[NbOF$_{3}$(OH)(H$_{2}$O)]⁻ + HF = [NbOF$_{4}$(H$_{2}$O)]⁻ + H$_{2}$O (aqueous); LC-ωPBE-D3(BJ)/SMD//B3LYP-D4 with no outer waters (remark: not checked against measurements, and ωB97M-V/SMD's mean absolute error on binding constants is 8.1 log units); logarithm of the equilibrium constant (log_10 K) at 25 °C 9.2
lone vanadium atom on a free-standing one-layer 1H-MoS$_{2}$ membrane with a small pore of two neighbouring missing S columns, at its adsorption site; r²SCAN+rVV10 (remark: this method missed its lab check); atom-to-midplane distance of the sheet 1.57 angstrom
the gas-phase oxygen transfer CuCl + N2O → CuOCl + N2; ωB97M-V//ωB97X-D3(BJ) (remark: this method missed its lab check on transition metals' reaction enthalpies); enthalpy change from reactants to products at 298 K -24.7 kJ/mol; reaction Gibbs energy Δ$_{r}$G at 100 °C and 1 bar -29.8 kJ/mol; reaction Gibbs energy Δ$_{r}$G at 200 °C and 1 bar -31.2 kJ/mol; reaction Gibbs energy Δ$_{r}$G at 300 °C and 1 bar -32.7 kJ/mol; reaction Gibbs energy Δ$_{r}$G at 400 °C and 1 bar -34.2 kJ/mol
Si$_{2}$W (I4/mmm, #139), Sn$_{\mathrm{i}}$ migration; r2SCAN (remark: not checked against measurements; a lower, disordered structure isn't counted); in-plane migration barrier, (001) plane 2.48 eV; E$_{m}$ (3D), upper bound 3.75 eV
clean (100) surface of TiN, reaction SiMe3(NHSiMe3) → hmds* + H* (by N-H scission, with the H going to the surface's N; SiMe3(NHSiMe3) = hexamethyldisilazane), supercell area of 1.16 nm²; r²SCAN+rVV10; d$_{TS}$(H–N) of the bond formed in the reaction 1.29 angstrom; d$_{TS}$(N–H) of the bond cleaved in the reaction 1.41 angstrom; TS imaginary frequency (lower bound) 1351 cm-1
a-In–Ga–Zn–O with cation ratio In:Ga:Zn = 1:3:6, Ga atom (bonded to 4 O; 2.56 Å from the defect) at interstitial H (charge -1; as a hydroxyl; nearest metals Zn at 2.4 Å, Zn at 2.5 Å, Zn at 2.6 Å, Ga at 2.6 Å and Zn at 3.0 Å); HSE06 on r²SCAN geometries (remark: such values missed their lab check; a learned potential made the glass; metals trap two of the electrons, and in HSE06 such forms are almost never as stable as charge +1; includes a lasting rearrangement of the glass); NQCC C_Q for Ga-71 16.7 MHz
substitutional Si on the C site near the SiO$_{2}$/4H-SiC(11$\bar{2}$0) interface, 6.8 Å inside the 4H-SiC as measured from interface 2, site with 4 bonds to Si; TASK (remark: one site in one model; the same calculation in HSE06 missed its lab check); U_eff (q = +1) 0.35 eV
a-InGaZnO$_{4}$, O vacancy (charge +1; the missing O was bonded to 1 In and 3 Ga; nearest metals Ga at 2.0 Å, Ga at 2.3 Å, Ga at 2.4 Å, In at 2.5 Å and Ga at 3.7 Å); r2SCAN (remark: not checked against measurements; a learned potential made the glass; it may ionize in a larger cell; this form is never the stable one in HSE06); RMS field spread σ$_{B}$ of the whole In, Ga and H EPR hyperfine pattern about its center of gravity 101.3 mT; rms width of the whole ESR spectrum from In, Ga and H hyperfine coupling with the dominant nucleus omitted 39.2 mT; unpaired-spin participation ratio relative to the cell size (about 170 atoms) 0.035
O at the interface of a Σ7 (0001) twist bicrystal of hcp Ru, at interstitial sites, 0.75 atoms nm⁻² of solute; PBEsol + Landauer transport (remark: the same calculation in r2SCAN missed its lab check on pure metals' clean boundaries; the solute changed the boundary's structure; may not be converged); Δγ$_{GB}$ (specific resistance change from the clean GB) -0.022 fΩ m²; areal resistance 0.603 fΩ m²; average electron reflection coefficient 50.3 %; Landauer–Büttiker conductance per unit area 0.8332 ×10¹⁵ S/m²
an adlayer of C6H6 on Si-terminated tetragonal MoSi2(112), 1.65 nm² cell; optB88-vdW//rev-vdW-DF2 (remark: not checked against measurements; at best metastable in rev-vdW-DF2); coverage-averaged adsorption energy at 2.4/nm², per adsorbate, negative when stable -0.64 eV
monoclinic ZrO2 (P21/c), interstitial C, charge +3, spin 1/2, about C1 symmetry, nucleus: O with 1 C at 1.35 Å and 3 Zr at 2.25 to 2.43 Å, 1.35 Å from the atom with the most spin; PBEsol on HSE06 geometries (remark: this charge is never the stable one); ¹⁷O isotropic hyperfine coupling constant -19.6 MHz; oxygen-17 anisotropic hyperfine constant b, defined by A∥ = a + 2b -15.8 MHz; e²qQ/h for ¹⁷O -7.15 MHz; Voronoi spin population of the atom 0.096 electrons
alpha-quartz O$_{2}$Si, nearest-neighbor C$_{\mathrm{Si}}$–F$_{\mathrm{O}}$ pair, charge state +1; r2SCAN (remark: such values missed their lab check); O 1s binding energy shift relative to defect-free bulk in the initial-state approximation (single atom 4.0 Å from the defect centre) 0.64 eV; O 1s binding energy shift from the defect-free crystal in the initial-state approximation, for one atom 4.2 Å from the defect centre (lower value of 2 site types at this distance) 0.86 eV; O 1s BE shift vs. defect-free bulk in the initial-state approximation (single atom 4.2 Å from the defect centre, higher-valued of 2 environments at this distance) 1.07 eV
a (111) superlattice of perovskite SrTiO3 and LaAlO3, 2 and 2 cation planes in turn, stress-free, space group R3; r²SCAN+rVV10 (remark: not checked against measurements; functionals give different space groups); O contribution to the valence band maximum 0.96; Ti character of the CBM 0.85; O character of the CBM 0.09
gaseous SiH2(iPr)⁻, singlet, anion of: dihydrido(isopropyl)silicon; ωB97X-D3(BJ); ZPE correction 2.921 eV
4H-SiC(0001) with 1 ML of H atop the surface Si atoms, band of the skeletal bend at Mo bonded to Cl, two O and Si (mixed with the Mo-Cl stretch of Cl bonded to Mo; one mode per cell) at the reacting site after the step Si-H* + MoO2Cl2 → Si-MoO2Cl* + HCl, simulation cell of 1.0 nm²; PBEsol (remark: not checked against measurements; the product may have lower forms); out-of-plane IR intensity per cell 3.2 km/mol
NH* → H* + N* on Co(0001); rev-vdW-DF2; N-H bond length in the transition state (breaking bond) 1.49 angstrom; rigid-slab imaginary frequency at the first-order saddle point, given as a positive number 1100 cm-1; net atomic Bader charges summed over the adsorbate in the transition state -0.78 e; ZPE correction to the forward barrier -0.16 eV